Simulation summary

At the HSE06 level, In2STe2 (Imm2, #44) shows a volume per atom of 34.3 Å^3/atom. According to PBEsol, Sc4TiC4 (I4/m) has a lowest ω_opt(Γ) (< 0 if imaginary) of 240.1 cm^-1, a 300 K lattice-scattering resistivity in the basal plane of 55.10 micro-ohm cm, an e-ph resistivity at 300 K (I ∥ c) of 56.70 micro-ohm cm, an e-ph coupling constant of 0.525 and a mean free path le of conduction electrons at 300 K of 2.920 nm.